[SOGGA] Ba6Zn3InGe4 [C2] (remark: doubtful: it includes the strain energy of another functional's geometry): formation energy referenced to the Immm phases of Ba3Zn2Ge2 and Ba3In2Ge2 = 5.337 meV/atom